## bare (110) face of tungsten, reaction MoF6 → MoF5* + F* at a full inhibitor layer of butanethiol (bound by BuSH → C4H9S* + ½ H2; 6.1 per nm²), surface cell area 1.48 nm², p = 10 Pa
transition-state theory on rev-vdW-DF2//r2SCAN+rVV10 results
remark: not checked against measurements; each molecule is taken to wait as the bound ion; from a constrained structure, not a true saddle; other bonds change too; the adsorbed precursor is ionized, so this holds only at about one per cell; the inhibitors move aside, over an unknown barrier; the top may be a constrained point on the way into the layer; with estimated vibrations
log10 of the net rate per site in s⁻¹ at 250 °C, for this reaction in the absence of competing ones: -10.5
log10 of the net rate per site in s⁻¹ at 400 °C, for this reaction in the absence of competing ones: -7.6
log10 of the net rate per site in s⁻¹ at 550 °C, for this reaction in the absence of competing ones: -6.4

## bare TiN(100) surface, reaction Ru(acac)2(CO)2 → C12H13O6Ru* + H* (by C-H scission, with the H going to the surface's N; Ru(acac)2(CO)2 = bis(acetylacetonato)dicarbonylruthenium) at a full inhibitor layer of butanethiol (bound by BuSH → C4H9S* + ½ H2; 5.6 per nm²), surface cell area 1.78 nm², p = 10 Pa
transition-state theory on rev-vdW-DF2//r2SCAN+rVV10 results
remark: not checked against measurements; from a constrained structure, not a true saddle; the final products' energy is unknown; the inhibitors move aside, over an unknown barrier; the reference layer relaxed to a lower form; with estimated vibrations
log10 of the net rate per site in s⁻¹ at 150 °C, for this reaction in the absence of competing ones: -65.3
log10 of the net rate per site in s⁻¹ at 250 °C, for this reaction in the absence of competing ones: -53.8
log10 of the net rate per site in s⁻¹ at 350 °C, for this reaction in the absence of competing ones: -46.0

## a-Al2O3 (7.2 OH/nm²), reaction O-H* + MoO2(acac)2 → O-MoO2(acac)* + Hacac (MoO2(acac)2 = bis(acetylacetonato)dioxomolybdenum) at a full inhibitor layer of acetylacetone (enol) (bound by Hacac + OH* → C5H7O2* + H2O; 3.6 per nm²), surface cell area 1.11 nm², p = 10 Pa
transition-state theory on HSE06-D3(BJ)//r2SCAN+rVV10 results
remark: not checked against measurements; crowded by its periodic images; one patch of a glass that a learned potential made; the slab has a lower form; with estimated vibrations
log10 of the net rate per site in s⁻¹ at 150 °C, for this reaction in the absence of competing ones: -27.3
log10 of the net rate per site in s⁻¹ at 250 °C, for this reaction in the absence of competing ones: -22.9
log10 of the net rate per site in s⁻¹ at 350 °C, for this reaction in the absence of competing ones: -20.0

## a-HfO2 (6.7 OH/nm²), reaction O-H* + Hf(NMe2)4 → O-Hf(NMe2)3* + HNMe2 (Hf(NMe2)4 = tetrakis(dimethylamido)hafnium) at a full inhibitor layer of imidazole (bound by imidazole + OH* → C3H3N2* + H2O; 3.3 per nm²), surface cell area 1.19 nm², p = 10 Pa
transition-state theory on optB88-vdW//r2SCAN+rVV10 results
remark: not checked against measurements; one patch of a glass that a learned potential made; with estimated vibrations
log10 of the net rate per site in s⁻¹ at 150 °C, for this reaction in the absence of competing ones: 4.1
log10 of the net rate per site in s⁻¹ at 250 °C, for this reaction in the absence of competing ones: 4.1
log10 of the net rate per site in s⁻¹ at 350 °C, for this reaction in the absence of competing ones: 4.0

## a-SiO2 (4.1 OH/nm²), reaction O-H* + Ru(tmm)(CO)3 → O-Ru(CO)3(tmm·H)* (Ru(tmm)(CO)3 = tricarbonyl(trimethylenemethane)ruthenium) at a full inhibitor layer of 1,3-diisopropylimidazol-2-ylidene (bound by IiPr + H* → C9H17N2*; 0.7 per nm²), surface cell area 1.45 nm², p = 10 Pa
transition-state theory on rev-vdW-DF2//r2SCAN+rVV10 results
remark: not checked against measurements; one patch of a glass that a learned potential made; the product can fall back, so it assumes a further step that takes 1 s; the slab has a lower form; with estimated vibrations
log10 of the net rate per site in s⁻¹ at 150 °C, for this reaction in the absence of competing ones: -7.8
log10 of the net rate per site in s⁻¹ at 250 °C, for this reaction in the absence of competing ones: -9.0
log10 of the net rate per site in s⁻¹ at 350 °C, for this reaction in the absence of competing ones: -9.9

## bare Ru(0001), reaction [C4H9S]* + Ta(NtBu)(NMe2)3 → NMe2* + [C4H9S]Ta(NtBu)(NMe2)2 (Ta(NtBu)(NMe2)3 = (tert-butylimido)tris(dimethylamido)tantalum) at a full inhibitor layer of butanethiol (bound by BuSH → C4H9S* + ½ H2; 5.7 per nm²), 1.57 nm² cell, gas at 10 Pa
transition-state theory on r2SCAN+rVV10 results
remark: not checked against measurements; a surface atom is drawn up, over an unknown barrier; from a constrained structure, not a true saddle; the final products' energy is unknown; with estimated vibrations
log10 of the net rate per site in s⁻¹ at 150 °C, for this reaction in the absence of competing ones: -103.5
log10 of the net rate per site in s⁻¹ at 250 °C, for this reaction in the absence of competing ones: -85.0
log10 of the net rate per site in s⁻¹ at 350 °C, for this reaction in the absence of competing ones: -72.4

## bare (110) face of molybdenum, reaction AlCl3 → AlCl* + Cl* + Cl*, surface cell area 1.12 nm², p = 10 Pa
transition-state theory on rev-vdW-DF2//r2SCAN+rVV10 results
remark: this method missed its lab check on sticking probabilities; an upper limit; no saddle was found
log10 of the net rate per site in s⁻¹ at 150 °C, for this reaction in the absence of competing ones: 4.3
log10 of the net rate per site in s⁻¹ at 250 °C, for this reaction in the absence of competing ones: 4.3
log10 of the net rate per site in s⁻¹ at 350 °C, for this reaction in the absence of competing ones: 4.3
log10 of the net rate per site in s⁻¹ at 450 °C, for this reaction in the absence of competing ones: 4.2

## bare (111) face of copper, reaction AlCl3 → AlCl2* + Cl* at a full inhibitor layer of aniline (bound by aniline → C6H6N* + ½ H2; 5.4 per nm²), surface cell area 1.48 nm², p = 10 Pa
transition-state theory on r2SCAN+rVV10 results
remark: not checked against measurements; an inhibitor lifts off the surface, over an unknown barrier; from a constrained structure, not a true saddle; includes a rearrangement of the surface; the product can fall back, so it assumes a further step that takes 1 s; the top may be a constrained point on the way into the layer; with estimated vibrations
log10 of the net rate per site in s⁻¹ at 150 °C, for this reaction in the absence of competing ones: -3.8
log10 of the net rate per site in s⁻¹ at 250 °C, for this reaction in the absence of competing ones: -5.3
log10 of the net rate per site in s⁻¹ at 350 °C, for this reaction in the absence of competing ones: -6.3